DFT results

| Compound | Functional | Remark | Log10 of the rate constant in cm³ molecule⁻¹ s⁻¹ (100 °C, high-pressure limit) | Log10 of the rate constant in cm³ molecule⁻¹ s⁻¹ (200 °C, high-pressure limit) | Log10 of the rate constant in cm³ molecule⁻¹ s⁻¹ (300 °C, high-pressure limit) | Log10 of the rate constant in cm³ molecule⁻¹ s⁻¹ (400 °C, high-pressure limit) |
|---|---|---|---|---|---|---|
| the gas-phase protolysis Mo((CH3)3CN)2Cl2 + HCOOH → Mo((CH3)3CN)2(HCOO)Cl + HCl | transition-state theory with Eckart tunneling on PW6B95-D3(BJ)//ωB97X-D3(BJ) | the same calculation in ωB97M-V missed its lab check on rates; a lower saddle may exist | -19.1 | -18.2 | -17.7 | -17.2 |